intermediate of the gas-phase ligand exchange TaH3Cp2 + AlH3 → TaH4Cp + AlH2Cp, spin singlet, original and newly formed bonds coexisting
functional: ωB97M-V//ωB97X-D3(BJ)
remark: not checked against measurements
enthalpy at 298 K with respect to the infinitely separated reactants: -2.0 kJ mol⁻¹

bare θ-TaN(0001), Ta termination, ordered monolayer of the phosphonic acid C8H19O3P (R-PO(OH)2 → RPO3H* + ½ H2, R = octyl), grafting density 3.36 molecules/nm², 1 per simulation cell
functional: optB88-vdW on rev-vdW-DF2 geometries
remark: this kind of calculation missed its lab check; such changes were mostly too negative; noisy by about 0.05 eV; a packing that reacted further is lower, so the layer may not last
ΔWF upon coating: -3.03 eV

initially bare hexagonal La2O3(0001), after replacing 0.8 O per nm² by 2 Br each, reaction O(surface) + Br2(g) → 2 Br(surface) + 1/2 O2(g), 1.20 nm² cell
functional: HSE06//r2SCAN+rVV10
remark: not checked against measurements
avg. reaction energy, zero to current coverage: -1.14 eV

non-crystalline In-Zn oxide of metal composition In:Zn = 1:1, O atom (bonded to 2 In and 2 Zn; 3.30 Å from the defect) at an O vacancy (charge +2; the missing O was bonded to 4 In; nearest metals In at 2.6 Å, In at 2.7 Å, In at 2.7 Å, In at 2.8 Å and Zn at 3.4 Å)
functional: r2SCAN meta-GGA
remark: such values missed their lab check; a learned potential made the glass; includes a lasting rearrangement of the glass
¹⁷O C_Q: -4.08 MHz
EFG asymmetry parameter η: 0.39

ordered AlSb0.75As0.25 (P-43m), zinc interstitial defect (Zn_i), ordered phase of the alloy
functional: HSE06 hybrid DFT
remark: a lower state may be missing; this method missed its lab check on levels
ZPL (h⁺ capture at q = 0): 0.74 eV
reorganization energy for hole capture by the q = 0 defect: 0.05 eV
Eem (radiative h⁺ capture, initial charge 0): 0.68 eV
free-to-bound emission linewidth at 300 K (hole capture in charge state 0): 0.12 eV

a single H adatom on bare AlN(10-10)
functional: transition-state theory on PBEsol with r2SCAN+rVV10's prefactor
remark: the same calculation in r2SCAN+rVV10 missed its lab check on barriers
rate constant k_hop(25 °C) per path, easiest direction: 1.1e-10 s⁻¹
rate constant k_hop(100 °C) per path, easiest direction: 5.3e-06 s⁻¹
rate constant k_hop(250 °C) per path, easiest direction: 1.2 s⁻¹
rate constant k_hop(400 °C) per path, easiest direction: 1200 s⁻¹

WN (Pm-3m), osmium interstitial defect (Os_i)
functional: optB86b-vdW on r2SCAN geometries
remark: not checked against measurements; a lower, disordered structure isn't counted; a lower resting form isn't counted; it pushes an atom of W off its site
Os defect formation energy (reference: elemental bulk Os): 2.19 eV

clean β-Si3N4(10-10) surface, P atom (bonded to 3 H, and to Si of the surface) of intact adsorbed PH3, adsorbed at an areal density of 0.76/nm²
functional: PBEsol ΔSCF on r2SCAN+rVV10 geometries
remark: its lab check passed, but had no case like this
BE(P 2p3/2) relative to E_vac of the surface prior to adsorption (single-line experimental calibration): 138.79 eV